r2SCAN on r2SCAN+rVV10 geometries gives a C atom (in C6H16HfN2; bonded to 3 H and C; one of 2 alike) of the adsorbed product of the step O-H* + O-Hf(NEtMe)3* → (O)2Hf(NEtMe)2* + HNEtMe (earlier: Hf(NEtMe)4 binds at O-H and loses NEtMe as HNEtMe) on α-cristobalite SiO2(101) with 4.9 single silanols per nm² (coverage 0.61 per nm²) (remark: the product may have lower forms) a Bader charge of C (ground state) of 0.00 e, a Bader charge of C (with the core hole, counting its charge) of -1.09 e, an adsorbate's gain of Bader electrons with the core hole (which overstates the charge transfer) of 0.08 and a range of the initial-state C 1s shifts over the like atoms (highest less lowest) of 0.17 eV.